clean (100)-oriented TiN surface, surface Ti atom (bonded to 5 N, and to Si of the adsorbate; level with the adsorbate-free surface's top heavy atom) beside the adsorbed product of the step SiH4 → SiH3* + H*, coverage = 0.86/nm2 by PBEsol ΔSCF on r2SCAN+rVV10 geometries (remark: its lab check passed, but had no case like this; the program warned about the relaxation's electronic state; its calibration, in a metal, may not carry over; the product may have lower forms) → binding energy of the Ti 2p3/2 photoemission line (zero at the Fermi level, calibrated using one measured line) 454.80 eV